Computed values

Within rev-vdW-DF2, the reaction SiN(CH3)2* → N(CH3)2* + Si* on Mo(111) (remark: this method missed its lab check) is found to have an activation barrier from the adsorbed reactant of 0.36 eV. the dissociation step *SiF₂CH₃ → *CH₃ + *SiF₂ on the (111) facet of Ir was studied in RPBE//rev-vdW-DF2, where its activation barrier from the adsorbed reactant equals 0.62 eV. Within optB88-vdW//rev-vdW-DF2, the reaction SiHCl3* → SiCl3* + H* on Si-terminated hexagonal MoSi2(10-11) (remark: the same calculation in rev-vdW-DF2 missed its lab check; DFT didn't follow the whole path) is found to have an activation barrier from the adsorbed reactant of 0.39 eV and an energy of the transition state relative to the gas-phase reactant of -0.13 eV. the reaction Hdmpd* → dmpd* + H* on Ru(10-15) (Hdmpd: 2,4-dimethyl-1,3-pentadiene, dmpd: 2,4-dimethylpentadienyl) was studied in RPBE//rev-vdW-DF2, where its activation barrier from the adsorbed reactant equals 0.36 eV and its energy of the transition state relative to the gas-phase reactant equals -1.20 eV. the dissociation of adsorbed PO into adsorbed O and P on Rh(211) was studied in RPBE//rev-vdW-DF2, where its activation barrier from the adsorbed reactant equals 1.06 eV. the reaction Ti(C6H6)2* → Ti(cyclo[CCHCHCHCHCH])(C6H6)* + H* on Si-terminated C54-TiSi2(111) was studied in optB88-vdW//rev-vdW-DF2 (remark: the same calculation in rev-vdW-DF2 missed its lab check), where its activation barrier from the adsorbed reactant equals 0.70 eV and its energy of the transition state relative to the gas-phase reactant equals -0.46 eV. the reaction MoO(NH2)Cl4* → MoO(NH2)Cl3* + Cl* on Mo/N-terminated β-Mo2N(001) was studied in r2SCAN+rVV10//rev-vdW-DF2 (remark: the same calculation in rev-vdW-DF2 missed its lab check; may include the slab's own magnetism), where its activation barrier from the adsorbed reactant equals 0.25 eV.